Simulation summary

[DFT (r2SCAN)] wurtzite-derived orthorhombic ZnSnN2 (Pna21, No. 33): ρ = 6.54 g cm⁻³, signed distance to the hull of all other phases (positive above) = -71 meV atom⁻¹, E_coh = 3.67 eV/atom
[DFT (r2SCAN)] Bi2O3 (R3, No. 146), (01-12) slab: surface energy σ = 0.48 J m-2
[DFT (r2SCAN)] PtSbTe (P213, No. 198): ΔE_f = -0.43 eV/atom
[DFT (r2SCAN)] Ta3VNi2 (Fmm2, No. 42), (100) slab: surface energy σ = 2.83 J m-2
[DFT (r2SCAN)] Se8S (C2, No. 5), (11-1) slab: surface energy σ = 0.09 J m-2
[r2SCAN+rVV10] AcCu3 (P-3): ρ = 8.33 g cm⁻³, E_coh = 4.00 eV/atom
[DFT (r2SCAN)] Ba6Mg19Al4 (Immm, No. 71): ρ = 2.81 g cm⁻³, signed distance to the hull of all other phases (positive above) = 0 meV atom⁻¹, E_coh = 2.16 eV/atom, density of states at the Fermi level = 0.41 per eV per atom
[DFT (r2SCAN)] WMoNi2P4 (P-6m2): mean atomic volume = 13.4 Å3/atom
[the study of adsorption in HSE06+D4 (starting from r2SCAN's structures)] Pd5Pt3SiAs15 (R3, No. 146), (01-12) slab, slab: large (remark: on one of two sides that nearly tie): hydrogen adsorption energy E_ads at the HSE06-D4 level = -0.29 eV, sulfur adsorption energy E_ads at the HSE06-D4 level = -0.08 eV, HSE06+D4 adsorption energy difference (H minus S) = -0.21 eV
[DFT (r2SCAN)] MoSi62N (R3m, No. 160): magnetization M = 0.00 μB/atom
[DFT (r2SCAN)] KU2N2Te2 (I4/mmm, No. 139): magnetization M = 0.43 μB/atom
[DFT (r2SCAN)] TiPd (Pnma, No. 62): magnetization M = 0.00 μB/atom
[DFT (r2SCAN)] Nb6O (C2/m, No. 12), (131) slab: surface energy σ = 2.23 J m-2
[DFT (r2SCAN)] Tl3Hf2Zr4N4 (P-6m2, No. 187), (0001) slab: work function φ = 4.21 eV
[DFT (r2SCAN)] W4Ni5Pt3 (P2, No. 3), (001) slab, no spin: surface energy σ = 2.38 J m-2
[DFT (r2SCAN)] La3In5O12 (Ia-3d, No. 230): computed electronic band gap = 2.73 eV
[DFT (r2SCAN)] Ti2CuAl3 (R-3m, No. 166), (12-32) slab: work function φ = 4.13 eV
[r2SCAN+rVV10] FrGeCl3 (Pm-3m, No. 221): modulus of elasticity in shear = 19 GPa, elastic modulus = 47 GPa
[DFT (r2SCAN)] MgRh2Ga (P63/mmc, No. 194), (11-21) slab: work function φ = 4.38 eV
[DFT (r2SCAN)] Ti2Ta2AlC3 (P63/mmc): mean atomic volume = 12.2 Å3/atom
[HSEsol] Ba2LuBO2N2 (C2/m): ΔE_f = -2.17 eV/atom
[the study of doping limits (r2SCAN+rVV10, against HSE06's band edges)] NaIrSeS (P3m1, No. 156): p-type pinning energy relative to the VBM = -1.38 eV, n-type doping limit (E_CBM − E_F) = 0.77 eV
[r2SCAN+rVV10] Cd29In2Se24S8 (P-42m, No. 111), (201) slab (remark: perhaps lowered by a distortion): surface energy σ = 0.66 J m-2
[r2SCAN+rVV10] Cd2Zn5I12 (P21/m, No. 11), neutral cadmium-site vacancy: change in net magnetic moment per vacancy = 0.00 μB